First-principles data

Formula; Space group; Case; Theory; Remark; Result
Hg4S3Se5Zn4; P1; -; r²SCAN; -; average distance between Se and its 4 nearest neighbours 2.563 Å
IrLaOSi; P4/nmm; -; LDA; -; volume per atom 16.0 Å3/atom
β-Cu2HgI4; I-42m; -; MS2; doubtful: it includes the strain energy of another functional's geometry; enthalpy of formation -0.26 eV atom⁻¹
Rh4Ti; I4/m; -; mBEEF; -; DOS within ~0.2 eV of EF 0.681 states/eV per atom
RuZn2Zr3; P4/mmm; -; LDA; doubtful: it includes the strain energy of another functional's geometry; enthalpy of formation -0.39 eV atom⁻¹
Zr2RuRh; Fm-3m; -; SCAN; -; enthalpy of formation -0.81 eV atom⁻¹
Mg2Ta2O7; C2/m; -; r²SCAN; -; total (electronic + ionic) dielectric constant 14.0
LaRhSi3; I4mm; -; r²SCAN+rVV10+SOC; -; DOS within ~0.2 eV of EF 0.335 states/eV per atom
MgSe2Zn; P3m1; -; r²SCAN; -; directional harmonic mean hole mass ⟨1/mh*⟩⁻¹ 0.425 m_e
Nb4Ti; C2/m; -; WC; -; DOS within ~0.2 eV of EF 1.508 states/eV per atom
AgF8LuSr2; I4/mmm; -; PBEsol; -; me* 0.57 m_e
AsBaPd; P-6m2; on the lattice of LiBaAs; PET-OMAD-S (machine-learned potential); -; bulk modulus K 47 GPa